When 1/2[110](001) slip in Al3Sc intermetallic (Pm-3m) (d = 2.04 Å between the atomic planes on either side of the cut) is calculated with DFT-r2SCAN, the slip vector length is 2.890 Å. We ran DFT-r2SCAN on slip by 1/6[11-2] on (111) in Pb (Fm-3m) (beside an intrinsic fault, as in twinning) and found that its slip vector length is 2.039 Å.